DFT results

MgSnS3 (#1) by mBJ -> hole mass (harmonic mean over directions) 1.271 m_e
SnSi7 (P-43m) by DFT (PBE) -> bulk modulus 79 GPa
zinc-blende ZnS (#216), at 4 GPa by DFT (PBE) -> mean electronic relative permittivity 5.893 [measured: ZnS (zincblende, F-43m) at ambient pressure: electronic permittivity = 5.07]
Ag3Cu9Sn4 (#6), +3% uniaxial strain along [001] by DFT (PBE) -> lattice constant a 5.723 Å, lattice constant b 4.398 Å, lattice constant c 10.20 Å, density 8.865 g/cm³, mean distance to the nearest neighbour 2.680 Å, shortest distance from Sn to its first shell of neighbours 2.703 Å